At the r2SCAN+rVV10 level, a surface Ru atom (bonded to 9 Ru, and to O of the adsorbate; 0.1 Å above the adsorbate-free surface's top heavy atom) beside intact adsorbed SiMe3(OMe) on clean Ru(0001) (adsorbate coverage of 0.99 per nm²) shows a minimum Ru–Ru bond length of 2.61 angstrom, a longest Ru–Ru bond of 2.73 angstrom and a bond length between surface Ru and adsorbate O of 2.33 angstrom.